Simulation summary

a-In–Ga–Sn–O (16 at.% In, 12.2 at.% Ga, 9.9 at.% Sn and 62 at.% O) by r2SCAN with HSE06's shift (remark: a learned potential made the glass) -> refractive index at a wavelength of 633 nm 2.053
a-Si–B–O–N (32.5 at.% Si, 1.7 at.% B, 62.5 at.% O and 3.3 at.% N) by r2SCAN+rVV10 (remark: a learned potential made the glass; the cells have voids; this method failed its lab check; its conductivities tend to be low) -> Allen-Feldman thermal conductivity at 100 K 0.463 W m⁻¹ K⁻¹, Allen-Feldman thermal conductivity at 150 K 0.650 W m⁻¹ K⁻¹, Allen-Feldman thermal conductivity at 200 K 0.782 W m⁻¹ K⁻¹, Allen-Feldman thermal conductivity at 250 K 0.878 W m⁻¹ K⁻¹, Allen-Feldman thermal conductivity at 400 K 1.05 W m⁻¹ K⁻¹, Allen-Feldman thermal conductivity at 500 K 1.11 W m⁻¹ K⁻¹
a-C:H (72 at.% C and 28 at.% H, mass density 2.044 g cm⁻³) by r2SCAN+rVV10 (remark: a learned potential made the glass; this method failed its lab check; its conductivities tend to be low) -> Allen-Feldman thermal conductivity at 100 K 0.378 W m⁻¹ K⁻¹, Allen-Feldman thermal conductivity at 150 K 0.640 W m⁻¹ K⁻¹, Allen-Feldman thermal conductivity at 200 K 0.886 W m⁻¹ K⁻¹, Allen-Feldman thermal conductivity at 250 K 1.10 W m⁻¹ K⁻¹, Allen-Feldman thermal conductivity at 400 K 1.57 W m⁻¹ K⁻¹, Allen-Feldman thermal conductivity at 500 K 1.76 W m⁻¹ K⁻¹
a-InSiTeSe (atomic ratio In:Si:Te:Se = 14:29:38:19) by r2SCAN+rVV10 (remark: a learned potential made the glass; this method failed its lab check; its conductivities tend to be low) -> Allen-Feldman thermal conductivity at 100 K 0.118 W m⁻¹ K⁻¹, Allen-Feldman thermal conductivity at 150 K 0.125 W m⁻¹ K⁻¹, Allen-Feldman thermal conductivity at 200 K 0.128 W m⁻¹ K⁻¹, Allen-Feldman thermal conductivity at 250 K 0.130 W m⁻¹ K⁻¹, Allen-Feldman thermal conductivity at 400 K 0.132 W m⁻¹ K⁻¹, Allen-Feldman thermal conductivity at 500 K 0.133 W m⁻¹ K⁻¹
a-CaMgSi$_{2}$O$_{6}$, iron incorporated on the magnesium site (Fe$_\text{Mg}$), mean over sites by HSE06 (remark: this method failed its lab check; a learned potential made the glass; HSE06 spreads holes too much in silica) -> effective U for charge state 0 2.95 eV
amorphous Sn40Ga27In24Zn9 oxide by r2SCAN (remark: a learned potential made the glass) -> static dielectric constant 14.155
a-In–W–Al–O (26.5 at.% In, 6.2 at.% W, 3.6 at.% Al and 63.7 at.% O) by r2SCAN+rVV10 (remark: a learned potential made the glass; this method failed its lab check; its conductivities tend to be low) -> Allen-Feldman thermal conductivity at 300 K 0.680 W m⁻¹ K⁻¹, α(300 K) 0.286 mm²/s
a-Zr–W–O (17.6 at.% Zr, 11.8 at.% W and 70.6 at.% O) by r2SCAN+rVV10 (remark: a learned potential made the glass) -> mass per unit volume 5.88 g/cm3
a-Sn–Ga–W–O (19.5 at.% Sn, 10.1 at.% Ga, 4 at.% W and 66.3 at.% O) by r2SCAN+rVV10 (remark: a learned potential made the glass; this method failed its lab check; its conductivities tend to be low) -> Allen-Feldman thermal conductivity at 300 K 0.774 W m⁻¹ K⁻¹, α(300 K) 0.316 mm²/s
a-GeTeS (atomic ratio Ge:Te:S = 13:52:35) by r2SCAN+rVV10 (remark: a learned potential made the glass) -> harmonic specific heat at 100 K 0.197 J/g·K, harmonic specific heat at 150 K 0.231 J/g·K, harmonic specific heat at 200 K 0.250 J/g·K, harmonic specific heat at 250 K 0.261 J/g·K, harmonic specific heat at 300 K 0.268 J/g·K, harmonic specific heat at 400 K 0.276 J/g·K
amorphous Si61Zr21Ge18 oxide by r2SCAN+rVV10 (remark: a learned potential made the glass) -> harmonic specific heat at 100 K 0.232 J/g·K, harmonic specific heat at 150 K 0.351 J/g·K, harmonic specific heat at 200 K 0.448 J/g·K, harmonic specific heat at 250 K 0.527 J/g·K, harmonic specific heat at 300 K 0.592 J/g·K, harmonic specific heat at 400 K 0.687 J/g·K
amorphous SiO2, Ce on Si's site by HSE06 (remark: this method missed its lab check; a learned potential made the glass; HSE06 spreads holes too much in silica) -> SD of vertical charge transition level from E$_{VBM}$ across defect sites (q: +1 → 0) 0.42 eV, SD of vertical charge transition level from E$_{VBM}$ across defect sites (q: 0 → -1) 0.17 eV, SD of vertical charge transition level from E$_{VBM}$ across defect sites (q: -1 → 0) 0.19 eV